Computed values

crystal; space group; method; result
tetragonal Rb₂NpBr₆; P4/mnc; r2SCAN+U; centroid of the occupied Br 4p PDOS (E_VBM = 0) -1.19 eV
orthorhombic SbI₂Cl; Imm2; r2SCAN+rVV10; centroid of the occupied Cl 3p PDOS (E_VBM = 0) -2.92 eV
orthorhombic NaCuHfSe₂S; Cmcm; r2SCAN; centroid of the occupied S 3p PDOS (E_VBM = 0) -3.93 eV
monoclinic Rb₂Ca₂US₆; C2/m; r2SCAN+rVV10; centroid of the occupied S 3p PDOS (E_VBM = 0) -1.29 eV